First-principles data

[rev-vdW-DF2] CCHCHCHCCH₂CH₂CO(ads) → CCHCHCHCCHCH₂CO(ads) + H(ads) on the Rh(211) surface (remark: this method missed its lab check): Ea from the adsorbed reactant = 0.43 eV
[RPBE//rev-vdW-DF2] reaction Ti(N(CH3)2)(NH)* → Ti(HN(CH3)2)N* on N/Ti-terminated TiN(100): Ea from the adsorbed reactant = 1.59 eV
[RPBE//rev-vdW-DF2] reaction Mo(PF3)6* → Mo(PF3)5* + PF3* on Si-terminated tetragonal MoSi2(112) precovered with 15.7 Si per nm², cell cross-section 1.65 nm^2 (remark: the surface itself rearranges; the layer rearranges into a lower form than its reference; the search may have missed a lower arrangement of the layer; the layer is metastable): Ea from the adsorbed reactant = 1.48 eV, activation energy of the reverse reaction from the separately adsorbed products = 1.14 eV, transition-state level on the energy profile, with the gas-phase reactant as zero = 1.24 eV
[r2SCAN+rVV10//rev-vdW-DF2] reaction Ir(hfac)* → Ir* + hfac* on Ir(211), hfac: hexafluoroacetylacetonate (remark: the same calculation in rev-vdW-DF2 missed its lab check; the barrier may be too low, as DFT didn't follow the whole path): Ea from the adsorbed reactant = 0.81 eV